First-principles data

Within SOGGA, Cs₂NbBr₄I₂ (I4/mmm) is found to have a mean density of states in a window of roughly ±0.2 eV centred on EF of 1.020 states/eV per atom.